Computed values

Calculations on gaseous RuO2F2 (name: difluorodioxoruthenium) with ωB97M-V//ωB97X-D3(BJ) yield an O(2p) character of the attached electron's orbital at the anion's equilibrium geometry of 48 %, a Ru(4d) character of the attached electron's orbital at the anion's equilibrium geometry of 46 %, a F(2p) character of the attached electron's orbital at the anion's equilibrium geometry of 4 % and an RMS orbital radius of the additional electron in the relaxed negative ion of 1.4 Å.
Calculations on gaseous CoO2 (name: cobalt dioxide) with ωB97M-V//ωB97X-D3(BJ) yield an O(2p) character of the attached electron's orbital at the anion's equilibrium geometry of 90 %, a Co(3d) character of the attached electron's orbital at the anion's equilibrium geometry of 8 % and an RMS orbital radius of the additional electron in the relaxed negative ion of 1.1 Å.
Calculations on gaseous SiF3O (name: trifluorosiloxy radical) with ωB97M-V//ωB97X-D3(BJ) yield an O(2p) character of the attached electron's orbital at the anion's equilibrium geometry of 87 %, a Si(3p) character of the attached electron's orbital at the anion's equilibrium geometry of 6 %, a F(2p) character of the attached electron's orbital at the anion's equilibrium geometry of 5 % and an RMS orbital radius of the additional electron in the relaxed negative ion of 1.1 Å.
Calculations on gaseous FeOCl2 (name: dichlorooxoiron) with ωB97M-V//ωB97X-D3(BJ) yield an O(2p) character of the attached electron's orbital at the anion's equilibrium geometry of 88 %, a Fe(3d) character of the attached electron's orbital at the anion's equilibrium geometry of 6 %, a Cl(3p) character of the attached electron's orbital at the anion's equilibrium geometry of 5 % and an RMS orbital radius of the additional electron in the relaxed negative ion of 1.2 Å.
Calculations on gaseous P(O)H2 (name: dihydridooxophosphorus) with ωB97M-V//ωB97X-D3(BJ) yield an O(2p) character of the attached electron's orbital at the anion's equilibrium geometry of 46 %, a P(3p) character of the attached electron's orbital at the anion's equilibrium geometry of 28 %, a P(3s) character of the attached electron's orbital at the anion's equilibrium geometry of 11 %, a H(1s) character of the attached electron's orbital at the anion's equilibrium geometry of 10 %, a fraction of the relaxed anion's excess-electron orbital outside the occupied free-atom shells of 5 % and an RMS orbital radius of the additional electron in the relaxed negative ion of 1.7 Å.
Calculations on gaseous MnOBr (name: bromooxomanganese) with ωB97M-V//ωB97X-D3(BJ) yield an O(2p) character of the attached electron's orbital at the anion's equilibrium geometry of 82 %, a Mn(3d) character of the attached electron's orbital at the anion's equilibrium geometry of 10 %, a fraction of the relaxed anion's excess-electron orbital outside the occupied free-atom shells of 7 % and an RMS orbital radius of the additional electron in the relaxed negative ion of 1.4 Å.